Calculated properties

[MACE-MPA-0 (machine-learned potential)] SrMn2P2 (space group P-3m1), (11-20) surface plane, slab thickness = 3.8 Å: γ_surf = 1.03 J m⁻²
[EAM (force field)] FePtPdNi (space group Pmmm): Voigt–Reuss–Hill shear modulus = 52.17 GPa, Young's modulus (Voigt–Reuss–Hill average) = 143.6 GPa, Poisson's ratio (Hill) = 0.377
[PBE+D3] diamond-cubic Ge (space group Fd-3m), (111) surface, 9.8 Å film, hydrogen-capped: electron affinity χ = 4.10 eV
[PW91] TiPtSi (space group Pnma), (010) surface plane, slab thickness = 9.4 Å: calculated bandgap energy = 0.00 eV
[PBE] B2NAs (space group C2/m): N(E) within ~0.2 eV of E_F = 0.142 states/eV per atom
[GFN1-xTB (tight binding)] Si2CGe (space group P3m1), P substituting for C (site 3 of 4), 1 in 12: N(E) within ~0.4 eV of E_F = 0.133 states/eV per atom
[PBE] Ga4PAs2Sb (space group Cm): bulk modulus B = 58 GPa
[r2SCAN] Al5BN4P2 (space group P3m1), selenium dopant on a phosphorus site (Se_P) (3-fold site), 1 in every 8 substituted: N(E) within ~0.4 eV of E_F = 0.101 states/eV per atom